Calculated properties

With transition-state theory on r²SCAN+rVV10, we obtain for the reaction Si-N + HF → Si-F + H-N of one molecule with one Si-N bond in amorphous hydrogenated silicon carbonitride (a-SiCN:H) containing 39 at.% hydrogen (Si36N22C28H54 model) (at one 1.77 Å bond picked for a low transition state, with the attacked Si bonded to 1 H and 3 N, and the leaving N to 1 H and 2 Si at angles of 114° and 126° to the bond) (remark: not checked against measurements; the glass is a bond-switching model; the highest of 2 saddles; no tunnelling or back reaction) a common logarithm of the preexponential factor A in s⁻¹ (T = 900 °C, zero-point contribution included) of 12.2.